Computed values

4H-silicon carbide, zinc-for-silicon substitution, 4H polytype, charge -1, spin 1/2, on the hexagonal site of Si, about Cs symmetry, nucleus: C with 3 Si at 1.82 to 1.83 Å and 1 Zn at 2.00 Å, 3.35 Å from the atom with the most spin, mean of 2 alike by PBEsol on HSE06 geometries (remark: a mean over unlike nuclei or directions) → ¹³C Fermi contact term a 5.01 MHz, axial component b of the carbon-13 hyperfine tensor (A∥ = a + 2b) 7.24 MHz, atomic spin population (Voronoi partitioning) 0.074 electrons